DFT results

[DFT (r2SCAN)] amorphous In-Ga-Zn-O (In:Ga:Zn = 10:1:1), In atom (bonded to 5 O; 3.35 Å from the defect) at interstitial H (charge -1; as a hydroxyl; nearest metals Zn at 2.5 Å, In at 2.6 Å, In at 2.8 Å, In at 2.9 Å and In at 3.3 Å) (remark: not checked against measurements; a learned potential made the glass; it may ionize in a larger cell; metals trap two of the electrons, and in HSE06 such forms are almost never as stable as charge +1; without the cell's charged background, about 0.2 eV higher per unit of positive charge; with the core hole its sign may differ): ΔEB(In 1s, initial state) with respect to the pristine-film In average = 0.21 eV, In 1s binding energy shift in the initial-state approximation, relative to the same atom without the defect = 0.01 eV
[DFT (r2SCAN)] amorphous indium gallium oxide with an atomic In:Ga ratio of 3:1, In atom (bonded to 6 O; to 5 O without the defect; 3.68 Å from the defect) at interstitial H (charge -1; as H on metal; nearest metals In at 1.9 Å, In at 1.9 Å, In at 2.4 Å, In at 3.1 Å and In at 3.2 Å) (remark: not checked against measurements; a learned potential made the glass; usually not the lowest form at this charge; without the cell's charged background, about 0.2 eV higher per unit of positive charge; with the core hole its sign may differ): ΔEB(In 1s, initial state) with respect to the pristine-film In average = -0.54 eV, In 1s binding energy shift in the initial-state approximation, relative to the same atom without the defect = -0.18 eV
[DFT (r2SCAN)] amorphous indium zinc oxide with an atomic In:Zn ratio of 5:1, In atom (with a share of the trapped electrons; neighbours O at 2.06, 2.14 and 2.21 Å; nearest metal In at 2.94 Å; 1.52 Å from the defect) at an O vacancy with one H 2.8 Å away (charge -1; as H on metal; the missing O was bonded to 3 In; the metals nearest to the vacant site are In at 1.5 Å, In at 1.9 Å, In at 2.3 Å, In at 2.8 Å and In at 3.4 Å) (remark: not checked against measurements; a learned potential made the glass; metals trap two of the electrons, and in HSE06 such forms are almost never as stable as charge +1; without the cell's charged background, about 0.2 eV higher per unit of positive charge; with the core hole its sign may differ): ΔEB(In 1s, initial state) with respect to the pristine-film In average = 0.72 eV, In 1s binding energy shift in the initial-state approximation, relative to the same atom without the defect = 0.69 eV
[DFT (r2SCAN)] amorphous In-Ga-Zn oxide (In:Ga:Zn = 3:1:1), In atom (with a share of the trapped electrons; neighbours O at 2.08, 2.11 and 2.14 Å; nearest metal In at 2.76 Å; 1.56 Å from the defect) at an O vacancy with one H 3.6 Å away (charge -1; as H on metal; the missing O was bonded to 2 In and 1 Zn; the metals nearest to the vacant site are In at 1.6 Å, In at 2.1 Å, In at 2.2 Å, Zn at 2.6 Å and Zn at 3.1 Å) (remark: not checked against measurements; a learned potential made the glass; it may ionize in a larger cell; metals trap two of the electrons, and in HSE06 such forms are almost never as stable as charge +1; without the cell's charged background, about 0.2 eV higher per unit of positive charge; with the core hole its sign may differ): ΔEB(In 1s, initial state) with respect to the pristine-film In average = 0.09 eV, In 1s binding energy shift in the initial-state approximation, relative to the same atom without the defect = 0.13 eV